Calculated properties

With r²SCAN, we obtain for AuRuY₂ in Fm3̄m, cubic a mean Bader basin volume (Y) of 14.9 Å³, a mean Bader basin volume (Ru) of 27.4 Å³ and a mean Bader basin volume (Au) of 27.6 Å³.
With r²SCAN, we obtain for AuCu₂GeS₄ in I4̄2m, tetragonal a mean Bader basin volume (Cu) of 13.3 Å³, a mean Bader basin volume (Au) of 23.3 Å³, a mean Bader basin volume (Ge) of 13.4 Å³ and a mean Bader basin volume (S) of 22.5 Å³.
Calculations on C₄H₈BF₄LiO in P2₁/c, monoclinic with r²SCAN+rVV10 yield a mean Bader basin volume (Li) of 3.0 Å³, a mean Bader basin volume (H) of 6.6 Å³, a mean Bader basin volume (B) of 1.0 Å³, a mean Bader basin volume (C) of 8.3 Å³, a mean Bader basin volume (O) of 13.3 Å³ and a mean Bader basin volume (F) of 16.1 Å³.
Calculations on CuAg5Ga4 in C2/m with r²SCAN yield a mean Bader basin volume (Cu) of 13.9 Å³, a mean Bader basin volume (Ag) of 18.6 Å³ and a mean Bader basin volume (Ga) of 15.4 Å³.